ZnFe$_6$Si in #123; PBEsol+SOC; net magnetization 1.43 Bohr magnetons per atom
NiTi$_2$B$_2$ in #127; SevenNet-0 (machine-learned potential) (remark: without LO-TO splitting); ω$_{max}$(Γ) 849 cm^-1
Sr2AuZn in R3m; r2SCAN; lowest ω$_{opt}$(Γ) (< 0 if imaginary) 68.40 cm^-1
A15 Nb3Pt in Pm-3n; vdW-DF-cx; density of electronic states g(E) within roughly 0.4 eV on either side of the Fermi level 1.100 states/eV per atom